Compound	Space group	System	Functional	Remark	Result
(100) facet of HfF$_{4}$	-	reaction Hf* + 4 F* + 3 Hacnac(g) → Hf vacancy + HfF(acnac)3(g) + 3 HF(g) (acnac = 4-iminopent-2-en-2-olate) at a top Hf atom (originally bonded to 6 F), surface unit cell of 1.52 nm²	HSE06-D3(BJ)//r2SCAN+rVV10	r2SCAN+rVV10 missed its lab check on which materials etch	ΔE$_{overall}$ per atom removed 3.48 eV
pristine monoclinic HfO$_{2}$(001)	-	In atom (bonded to 3 C, and to O of the surface) of intact adsorbed InMe3, surface coverage 0.95 nm⁻²	HSE06 ΔSCF on r2SCAN+rVV10 geometries	not checked against measurements; the surface is metastable, as it has a lower form	XPS chemical shift of In 3d5/2 referenced to In bound to 3 C in gaseous In(CH3)3 -0.27 eV
InAs	F-43m	in shear on (111) along [1-10], other stresses relaxed	r2SCAN	-	relative volume change at 1.4% shear strain 0.0 %; relative volume change at 3.5% shear strain 0.0 %; relative volume change at 7% shear strain -0.1 %; relative volume change at 10.5% shear strain -0.3 %; relative volume change at 14% shear strain -0.5 %; relative volume change at 17.5% shear strain -0.9 %
cubic indium oxide	-	$\mathrm{Zn_{In}}$, at the In site with 6 O neighbors (average distance 2.19 Å), spin moment 1 μB in the 0 charge state and 0 μB in the -1 charge state, with the 0 charge state in a metastable structure	DD-r2SCAN	the same atoms are lower as another defect; the host also self-traps holes; such barriers missed their lab check, and real ones can be far lower	activation barrier for capture of a hole at charge -1, Marcus model 0.02 eV
dissociation of adsorbed CH$_{3}$N(CH)CH$_{2}$CN(CH)CH$_{3}$ into adsorbed CH$_{3}$N(C)CH$_{2}$CN(CH)CH$_{3}$ and H on Co(0001)	-	-	optB88-vdW//rev-vdW-DF2	not checked against measurements	energy change of the surface reaction, each species adsorbed on its own -0.48 eV
NbAs	I41md	free-standing 0.68 nm thick (112) film, 6 atomic layers, unlike faces with the top one Nb-terminated, with 3.2 F atoms/nm² adsorbed in an ordered layer on the top face, 300 K, current along [1-10]	PBEsol on rescaled r2SCAN geometries	not checked against measurements; functionals differ widely on its moments	ballistic Landauer conductance per width 3.06 G₀/nm; area-specific ballistic conductance G$_{bal}$/A 0.352 ×10¹⁵ S/m²; ballistic conductance per unit area relative to bulk 5.72; ratio of electrical conductivity to that of the bulk for a common constant relaxation time 2.18; majority-spin fraction of the ballistic conductance 60 %; fraction of the adsorbate-free film's ballistic conductance along the same lattice direction 0.860
hydroxylated α-Al$_{2}$O$_{3}$(0001) slab carrying 15.3 bridging OH groups per square nanometer of surface	-	O atom (in Cl2OV; bonded to V; accepting an H bond from O) of the adsorbed product of the step O-H* + VOCl3 → O-VOCl2* + HCl, surface coverage 0.73 nm⁻²	PBEsol ΔSCF on r2SCAN+rVV10 geometries	its lab check passed, but had no case like this; the product may have lower forms; less sure, as electrons probably drifted into a level that the hole pulls down	O 1s binding energy (referenced to the vacuum level of the adsorbate-free surface, calibrated to one measured line) 535.00 eV; XPS chemical shift of O 1s from the substrate component 0.66 eV
gallium arsenide (GaAs)	-	$\mathrm{H_{i}}$-$\mathrm{Se_{As}}$ complex, ground-state structure at each charge state q	DD-r2SCAN	the pair may not be bound	transition level ε(+2/0) measured from the VBM 0.30 eV; d(E$_{T}$ − E$_{V}$)/dp, +2/0 level -34 meV/GPa; shift per unit pressure of the (+2/0) trap depth measured from the conduction band edge, E$_{C}$ − E$_{T}$ 147 meV/GPa